DFT results

Formula	Symmetry	System	Functional	Remark	Result
Al8 Mg3 S10 Sc2 Te8	R3̄m	-	r2SCAN	-	energy of formation -1.17 eV/atom
Al1 B1 Mn1 O4	Pnma	-	r²SCAN+U	-	energy of formation -2.78 eV/atom
Rb2 S8 Sn2 Zn3	C2	-	HSE06	-	computed least direct gap 2.58 eV; computed band gap with spin-orbit coupling 2.55 eV
Bi1 Pd3 Te3	P3m1	-	r²SCAN+rVV10	-	volume 23.1 Å³/atom
Bi2 La4 Ni1	I4̄2d	(312) facet, without spin polarization	PBEsol	perhaps lowered by a distortion	surface energy 0.89 J/m2
F1 La1 Te1	P6₃/mmc	(101̄3) facet	r²SCAN+rVV10	-	surface energy 0.81 J/m2
Na23 S32 Sb7	C2	-	r2SCAN	-	energy of formation -0.90 eV/atom
Sr3ScIrO6	R-3c	-	r2SCAN	-	density 6.58 g/cm³; cohesive energy 5.83 eV/atom
In2 Sc1 Se6 Tl3	C2/m	-	r²SCAN+rVV10	-	bulk modulus 49 GPa
HfGe	Cmcm	(010) surface, slab: large	r2SCAN	-	adsorption energy of H by r2SCAN 0.33 eV
Hf3 N5 Sc1	Cm	-	the RPA on the rivals' mixture (on r²SCAN's orbitals)	-	energy above the rivals' mixture by the RPA 46 meV per atom
Zr6AgAu2	Fmmm	(010) surface	r2SCAN	-	work function 3.83 eV
Mn1 O8 Sn3	P2₁/c	-	r²SCAN+rVV10	-	density 6.62 g/cm³; energy above competing phases 39 meV/atom; cohesive energy 5.00 eV/atom
La1 S6 Sb3	P2₁/m	-	HSE06	-	computed band gap 1.56 eV
Nb2CSe2	P-3c1	-	r²SCAN+rVV10	-	density 6.61 g/cm³; energy above competing phases 16 meV/atom; cohesive energy 6.25 eV/atom; states at Fermi level 0.20 per eV per atom
O14 Ru4 Ta3	P4₂/mnm	(001) facet	r2SCAN	-	surface energy 1.77 J/m2